First-principles data

1. β-phase Si₃N₄(0001) at coverages of 6.0 NH₂ nm⁻² and 6.0 NH nm⁻², reaction N-W(NtBu)2(NMe2)* + NH3 + NH3 → N-W(NtBu)2(NH2)* + HNMe2 + NH3 (co-reactant's ligand exchange; following N-H* + W(NtBu)2(NMe2)2 → N-W(NtBu)2(NMe2)* + HNMe2; the grafted W is bonded to one NH of the surface), cell area 1.50 nm²: transition-state theory on HSE06-D3(BJ)//r2SCAN+rVV10 (remark: r2SCAN+rVV10 missed its lab check on barriers; a higher saddle may lie on the way) log10 surface reaction rate constant (s⁻¹, from the adsorbed state, 100 °C) -15.7, log10 surface reaction rate constant (s⁻¹, from the adsorbed state, 200 °C) -10.3, log10 surface reaction rate constant (s⁻¹, from the adsorbed state, 300 °C) -6.9, log10 surface reaction rate constant (s⁻¹, from the adsorbed state, 400 °C) -4.4
2. (2×1) dimer reconstruction of silicon (100) bearing one chemisorbed hydrogen atom on each dimer atom, reaction Si-H* + BMe3 → Si-BMe2* + CH4 (ligand exchange on a hydrogen-ended surface), cell area 1.18 nm²: transition-state theory on r2SCAN+rVV10 (remark: not checked against measurements) log10 surface reaction rate constant (s⁻¹, from the adsorbed state, 300 °C) 1.5, log10 surface reaction rate constant (s⁻¹, from the adsorbed state, 400 °C) 2.9
3. (101) face of α-cristobalite (SiO₂) bearing 4.9 single silanols (≡Si–OH) per square nanometre, reaction B-O-H* + AlMe3 → B-O-AlMe2* + CH4 (next cycle's ligand exchange; following O-H* + BCl3 → O-BCl2* + HCl and then O-BCl2* + H2O → O-BCl(OH)* + HCl and then O-BCl(OH)* + H2O → O-B(OH)2* + HCl; the grafted B is bonded to one O of the surface), cell area 1.63 nm²: transition-state theory on HSE06-D3(BJ)//r2SCAN+rVV10 (remark: r2SCAN+rVV10 missed its lab check on barriers) log10 surface reaction rate constant (s⁻¹, from the adsorbed state, 400 °C) 8.6
4. Ge(001)-(2×1) with no spectator adsorbates around the reaction site, reaction F* + H* → HF(g) (recombinative desorption) at the two atoms of one dimer (Ge-F and Ge-H), 2.56 nm² supercell: transition-state theory on rev-vdW-DF2//r2SCAN+rVV10 (remark: r2SCAN+rVV10 missed its lab check on barriers) log10[k(300 °C)/s⁻¹] 0.7, log10[k(400 °C)/s⁻¹] 2.6, log10[k(500 °C)/s⁻¹] 4.0